{"compound": "Ta3N5 (tantalum nitride)", "space_group": "Cmcm", "system": "interstitial Ag atom", "method": "DD-RSH-CAM", "minimum Ag–N interatomic distance in charge state +3 [Å]": 2.08, "minimum Ag–N interatomic distance in charge state +1 [Å]": 2.44}